Compound, Symmetry, System, experimental value, Theory, Remark, Surface energy σ [J/m2]
PdNiSi, P-62m, "(10-10) surface, 10.7 Å film", -, r2SCAN, doubtful: it includes the strain energy of another functional's geometry, 1.9
orthorhombic MoW(010) surface, "Cmmm, orthorhombic", d_slab = 9.0 Å, -, PBE, -, 3.0
CaF2-type CoSi₂(111) surface, -, d_slab = 18.4 Å, -, MACE-MPA-0 (machine-learned potential), -, 1.5
orthorhombic GaIn₂P₃(010) surface, "Imm2, orthorhombic", d_slab = 18.2 Å, -, MACE-MPA-0+D3(BJ) (machine-learned potential), -, 0.8
InGaSbAs, R3m, "(11-20) surface, 8.6 Å film", -, PBE, doubtful: it includes the strain energy of another functional's geometry, 0.5
CaC2-type BaO₂(001) surface, -, d_slab = 3.4 Å, -, PBEsol, -, 0.3
LiAlO2, P41212, "(001) surface, 7.9 Å film", -, rigid-ion Morse (force field), -, 2.0
rhombohedral AlN₂Sc(112̄0) surface, "R3̄m, rhombohedral", d_slab = 6.1 Å, -, WC, doubtful: it includes the strain energy of another functional's geometry, 2.9
trigonal GaInSb₂(112̄0) surface, "P3m1, trigonal", d_slab = 4.5 Å, -, SCAN, doubtful: it includes the strain energy of another functional's geometry, 0.4
HfTiRuCu, P4mm, "(110) surface, 6.6 Å film", -, PBE, doubtful: it includes the strain energy of another functional's geometry, 2.0
CaCl2, Fm-3m, "(111) surface, 11.5 Å film", -, SCAN, doubtful: it includes the strain energy of another functional's geometry, 0.2
SnSiO4, Cmmm, "(010) surface, 9.8 Å film", -, MACE-MPA-0+D3(BJ) (machine-learned potential), -, 1.6
chalcopyrite CuGaSe₂(110) surface, -, d_slab = 7.9 Å, -, PBE, doubtful: it includes the strain energy of another functional's geometry, 0.3
tetragonal AgAl₂Ti(110) surface, "P4/mmm, tetragonal", d_slab = 10.2 Å, -, WC, doubtful: it includes the strain energy of another functional's geometry, 1.5
B20 AuBe(001) surface, -, d_slab = 4.7 Å, -, PET-OMAD-S (machine-learned potential), -, 1.2
orthorhombic Cr₂Si₆W(001) surface, "C222, orthorhombic", d_slab = 6.4 Å, -, r2SCAN, doubtful: it includes the strain energy of another functional's geometry, 2.0
CoCuSn2, P-3m1, "(11-20) surface, 8.0 Å film", -, PET-OMat-S (machine-learned potential), -, 1.1
rhombohedral Ca₂N(112̄0) surface, "R3̄m, rhombohedral", d_slab = 5.3 Å, -, PBEsol, -, 0.9
trigonal CdMgO₄Zn₂(112̄0) surface, "P3m1, trigonal", d_slab = 8.2 Å, -, SevenNet-l3i5 (machine-learned potential), -, 0.8
Rh, Fm-3m, "(001) surface, 15.2 Å film", -, PBE, doubtful: it includes the strain energy of another functional's geometry, 2.4
MnP, Pnma, "(001) surface, 8.7 Å film", -, PET-OMat-S (machine-learned potential), -, 1.9
tetragonal CuLaOS(100) surface, "P4/nmm, tetragonal", d_slab = 5.9 Å, -, LDA, doubtful: it includes the strain energy of another functional's geometry, 1.0
hexagonal Br₃MnRb(101̄0) surface, "P6₃/mmc, hexagonal", d_slab = 6.6 Å, -, PBE, -, 0.1
orthorhombic CHf₂Si(100) surface, "Imm2, orthorhombic", d_slab = 6.2 Å, -, r2SCAN, -, 1.8
trigonal C₂SiW(112̄0) surface, "P3m1, trigonal", d_slab = 7.7 Å, -, PBE, doubtful: it includes the strain energy of another functional's geometry, 2.1
monoclinic Ge₄SSnTe₄(010) surface, "Cm, monoclinic", d_slab = 4.2 Å, -, PET-OMat-S (machine-learned potential), -, 0.2
orthorhombic AlAs₃Ga₂(010) surface, "Imm2, orthorhombic", d_slab = 12.1 Å, -, PET-OMat-S (machine-learned potential), -, 0.6
orthorhombic Ge₂NiPd(010) surface, "Pmn2₁, orthorhombic", d_slab = 11.2 Å, -, PBEsol, -, 1.7
rhombohedral F₄KY(112̄0) surface, "R3̄m, rhombohedral", d_slab = 6.0 Å, -, PBE, -, 0.3
monoclinic MoNW(110) surface, "P2/m, monoclinic", d_slab = 9.9 Å, -, RPBE, doubtful: it includes the strain energy of another functional's geometry, 2.1
tetragonal Ga₃LaPd(100) surface, "I4̄m2, tetragonal", d_slab = 6.3 Å, -, LDA, -, 1.3
SeZn(110) surface, -, d_slab = 8.0 Å, "surface energy 0.6 J/m² ((110) face, fracture energy, fracture experiments)", PBEsol, -, 0.4